First-principles data

| formula | symmetry | case | functional | remark | result |
|---|---|---|---|---|---|
| amorphous InGaZnO4 with a low mass density of 4.75 g cm⁻³ | - | H atom (neighbours Ga at 1.61 Å (which has 3 O), Zn at 1.95 Å (3 O); nearest O at 2.56 and 2.61 Å) at an O vacancy holding two H (charge 0; as two H on metals; the missing O was bonded to 2 In, 1 Ga and 1 Zn; nearest metals In at 2.0 Å, Ga at 2.3 Å, Zn at 2.6 Å, In at 2.6 Å and Zn at 3.5 Å) | LAK on r²SCAN geometries | such values missed their lab check, which had only other elements; a learned potential made the glass; includes a lasting rearrangement of the glass | ²H quadrupolar coupling constant (C_Q) 0.069 MHz; EFG tensor asymmetry 0.19 |
| GaAl7N8 | Cm | K on Al's site, an ordered alloy, on the 2a site with 4 N neighbours at a mean 1.90 Å | DD-RSH-CAM | a lower state may be missing; a further charge may be stable | lowest stable charge state -2 e |
| decomposition of SiCl4* into SiCl3* and Cl* over Si-terminated C54 TiSi2(111) with N(CH3)2 preadsorbed at 3.7 × 10¹⁴ cm⁻² | - | 1.36 nm² cell | optB88-vdW//rev-vdW-DF2 | the same calculation in rev-vdW-DF2 missed its lab check on clean surfaces' barriers; the barrier may be too high, as the path starts above the reactants' lowest state | activation energy from the adsorbed reactant 1.14 eV; saddle-point energy with respect to the gaseous reactant 0.64 eV; ΔΔE_TS (covered − clean, each vs. gas phase) 0.47 eV |
| 2H-AlN | - | (Hf(Al) + Hf(Al)) complex, charge 0, spin 1, about Cs symmetry, nucleus: Al with 4 N at 1.88 to 1.89 Å, 3.27 Å from the atom with the most spin, mean of 2 alike | PBEsol on HSE06 geometries | the ground state is unsure; the isotropic part lacks core polarization | isotropic ²⁷Al HFCC 11.2 MHz; b(²⁷Al) = (A_∥ − A_iso)/2 0.73 MHz |
| Ga atom dissolved interstitially in amorphous ZrO2 | - | charge +1, Fermi level at mid-gap, mean over cells' lowest sites | HSE06 on r²SCAN geometries | not checked against measurements; a learned potential made the glass | solution energy relative to a free gallium atom -2.48 eV |
| 4H-CSi | - | (O(C) + Sc(Si)) complex, 4H polytype, charge -1, Cs symmetry, atom: the defect's O, with 2 Si and 1 Sc as neighbours | PBEsol at r²SCAN's lattice | - | highest local vibrational mode (LVM) frequency with only this atom allowed to move 752 1/cm |
| chlorinated α-Al2O3(0001), with 5.1 terminal Cl and 5.1 bridging OH per nm² | - | N atom (in C9H24HfN3; bonded to 2 C and Hf, and to Al of the surface; one of 2 alike) of the adsorbed product of the step O-H* + Hf(NEtMe)4 → O-Hf(NEtMe)3* + HNEtMe, coverage 0.73 per nm² | HSE06 ΔSCF on r²SCAN+rVV10 geometries | its lab check passed, but had no case like this; the product may have lower forms | N 1s BE (vs. E_vac of the adsorbate-free surface, one-point calibration to experiment) 405.41 eV |
| unsupported (111) nanosheet comprising 6 cationic layers of m-HfO2 (P21/c) | - | bare, doped with 1 La for Hf and 1 interstitial H per 49 Å² cell, dopants in the outermost cation layer | one-shot HSE06 on r²SCAN+rVV10 orbitals and geometries | the same calculation in r2SCAN+rVV10 missed its lab check | segregation energy E_seg relative to the centre of the film (negative if favourable) -2.940 eV per La |
| reaction RuF5(g) + SiH3N(CH3)2(g) → Ru(N(CH3)2)F4(g) + SiH3F(g) (ligand exchange) | - | - | transition-state theory with Eckart tunneling on PW6B95-D3(BJ)//ωB97X-D3(BJ) | not checked against measurements; in ωB97M-V at 300 °C it's limited by collisions, so only an upper bound; needs a change of spin, so may be far slower; overstated, as the saddle lies below the reactants | lg(k/cm³ molecule⁻¹ s⁻¹) for reaction on the quartet spin surface at 100 °C and p → ∞ -9.5; lg(k/cm³ molecule⁻¹ s⁻¹) for reaction on the quartet spin surface at 200 °C and p → ∞ -9.5; lg(k/cm³ molecule⁻¹ s⁻¹) for reaction on the quartet spin surface at 300 °C and p → ∞ -9.4; lg(k/cm³ molecule⁻¹ s⁻¹) for reaction on the quartet spin surface at 400 °C and p → ∞ -9.4 |
| amorphous SiO2 with a surface OH density of 4.1 nm⁻² | - | C atom (in a molecule with no bond to the surface; bonded to 3 H and Si; one of 2 alike) of intact adsorbed SiMe2Cl2, coverage 0.69 per nm² | r²SCAN ΔSCF on r²SCAN+rVV10 geometries | not checked against measurements; one small patch, and a learned potential made the glass; the surface is metastable, as it has a lower form | core-level C 1s binding-energy shift (relative to C bonded to 3 H and Si in gaseous SiMe2Cl2) -0.59 eV; initial-state part of the C 1s shift (relative to C bonded to 3 H and Si in gaseous SiMe2Cl2) 0.05 eV; final-state (screening) part of the C 1s shift (relative to C bonded to 3 H and Si in gaseous SiMe2Cl2) -0.64 eV |
| MgZnO2 (Pmc2₁) with 6.25% F substitution for O (2.6×10²¹ cm⁻³) | - | ordered alloy, periodic array of neutral dopants, site beside 2 Mg and 2 Zn, at the undoped r2SCAN lattice, site symmetry m, no spin-orbit coupling | LAK on r²SCAN geometries | not checked against measurements; another form is close in energy, and other methods may prefer it | ΔE_V on doping (host-core aligned) -0.116 eV; valence-band-edge spectral weight after doping 86 %; F contribution to the valence band maximum 0.1 %; change in CBM energy due to doping, with the host atom cores as reference -0.228 eV; Bloch spectral weight of the CB edge 97 %; F share of the CB edge 2.1 % |
| baddeleyite (O2Zr) | - | Os(Zr), charge 0, spin 1, about C1 symmetry, nucleus: Zr with 7 O at 2.05 to 2.26 Å, 3.19 Å from the atom with the most spin | DD-PBE0 on HSE06 geometries | hardly checked against measurements for such a metal; the isotropic part lacks core polarization | ⁹¹Zr anisotropic hyperfine coupling constant b (A∥ = a + 2b) -0.82 MHz |